Simulation summary

Calculations on V5Mo3 (110) (space group P4/mmm, no. 123) (6.4 Å film) with HISS (remark: doubtful: it includes the strain energy of another functional's geometry) yield a surface energy of 3.11 J/m2. Calculations on SrPo (001) (space group Fm-3m, no. 225) (6.8 Å film) with DFT-LDA (remark: doubtful: it includes the strain energy of another functional's geometry) yield a surface energy of 0.39 J/m2. Calculations on Zr4RhGa (100) (space group I422, no. 97) (9.9 Å film) with DFT-LDA (remark: doubtful: it includes the strain energy of another functional's geometry) yield a surface energy of 2.21 J/m2. Calculations on the (111) surface of Cu2P (space group Fm-3m) (6.2 Å film) with DFT-LDA (remark: doubtful: it includes the strain energy of another functional's geometry) yield a surface energy of 1.02 J/m2.